Al₃V₂As₃ in R32, keeping the In₃V₂As₃ lattice by GGA-PBEsol -> density of states within about 0.2 eV of the Fermi level 0.560 states/eV per atom, spin polarisation near the Fermi level 30.18 %, largest spin moment on one atom 1.906 μB